DFT-r2SCAN run on Si substituting for Al at the coincidence θ-CuAl2–TaN interface (Al-terminated CuAl2(001), N-terminated WC-type TaN(0001)), 1.08 nm² of interface per solute atom, surface cell ratio 3:15, relative rotation 15°, residual TaN strain 0.1% / -3.7% (remark: not checked against measurements; an idealized interface, with no sites tried inside the TaN; may depend strongly on the coverage; the conductor would break within itself first; the fracture surfaces are metastable) finished: EFS^seg, bulk CuAl2 substitutional site to CuAl2 fracture surface (negative if bound) = -0.58 eV